When NiAu2Cu [Pmmm] is calculated with HSE06, the bulk modulus is 154 GPa. When monoclinic BiSbSeTe₂ [#10] is calculated with LDA, the lowest optical phonon at the zone centre (negative if imaginary) is 45.55 cm⁻¹. When rhombohedral W₃N₂ [#166] is calculated with MS-PBEl, the volume is 11.3 Å³/atom. When Rb3K3Hg3Te2Se [Imm2] (at 1 GPa) is calculated with M08-HX, the calculated smallest direct gap is 4.466 eV.